{"formula": "palladium", "case": "[111] axis strained uniaxially by +1%", "xc": "MEAM (force field)", "strain energy [meV/atom]": 0.861, "applied uniaxial stress (σ > 0 for tension) [GPa]": 1.874}